## Ag (silver), substitutional Fe dopant, site fraction 1/27
WC results
spin polarization near E_F: -28.79 %
total magnetic moment per cell: 3.433 Bohr magnetons
largest local spin magnetic moment μ_spin: 3.210 Bohr magnetons

## (100) GeMnPr surface [P4/nmm], 4.0 Å thick
PBEsol results
spin polarization near E_F: 65.01 %
largest local spin magnetic moment μ_spin: 2.746 Bohr magnetons

## FeMnNi12Pt2 [P4/mmm], neutral H interstitial, calculated in a cell of 32 atoms
r2SCAN results
remark: doubtful: the average over energy may be far from the value at the Fermi level itself, and can even change the other way
spin polarization near E_F: -64.51 %

## CoHfInPd [F-43m], substitutional Ni impurity at the Pd site, site fraction 1/8
TM results
remark: doubtful: the average over energy may be far from the value at the Fermi level itself, and can even change the other way
spin polarization near E_F: -11.84 %

## BaMn2PAs [I4mm], Al substituting for Mn, 1 in 10
r2SCAN results
spin polarization near E_F: -29.73 %
total magnetic moment per cell: 40.78 Bohr magnetons
largest local spin magnetic moment μ_spin: 4.170 Bohr magnetons

## Ca6VO8 [I4/mmm], neutral O vacancy (5-fold site), 30-atom cell
HSE06 results
spin polarization near E_F: 99.16 %
total magnetic moment per cell: 4 Bohr magnetons
largest local spin magnetic moment μ_spin: 1.632 Bohr magnetons

## ordered CoTeCl0.5Br0.5 [Pmm2]
rVV10 results
spin polarization near E_F: -4.27 %
largest local spin magnetic moment μ_spin: 0.079 Bohr magnetons

## EuPO4 (europium phosphate) [P2_1/c], neutral missing O atom (site 2 of 4), calculated in a cell of 24 atoms
HSE06 results
spin polarization near E_F: 100 %
total magnetic moment per cell: 26 Bohr magnetons

## CoGe (cobalt monogermanide) [Pnma], (100) facet, 13.4 Å thick
r2SCAN+rVV10 results
spin polarization near E_F: -31.96 %
largest local spin magnetic moment μ_spin: 1.656 Bohr magnetons

## AuNiPt4 [P4/mmm]
WC results
remark: doubtful
spin polarization near E_F: -17.69 %

## RbCoF3 (rubidium cobalt fluoride) [P4/mmm], substitutional Cu impurity at the Co site, site fraction 1/6
r2SCAN-L results
spin polarization near E_F: 9.01 %
total magnetic moment per cell: 2.389 Bohr magnetons
largest local spin magnetic moment μ_spin: 2.741 Bohr magnetons

## Co2Cu3Ni [P3m1]
PBEsol results
remark: doubtful: the cells may be in different spin or electronic states, so their differences needn't come from the stated change
spin polarization near E_F: -47.12 %

## (110) In5ScTi4 surface [P4/mmm], 8.5 Å thick
HSE06 results
remark: doubtful
spin polarization near E_F: 0.03 %
largest local spin magnetic moment μ_spin: 1.199 Bohr magnetons

## VTe4 [P4/nbm], sheet, 1 layer
rVV10 results
remark: doubtful
spin polarization near E_F: 14.87 %

## (11-20) Co4Rh3 surface [R-3m], 6.5 Å thick
GAM results
remark: doubtful
spin polarization near E_F: -64.78 %

## (110) Al2FeSc surface [P4/mmm], 4.1 Å thick
PBEsol results
remark: doubtful
spin polarization near E_F: -46.26 %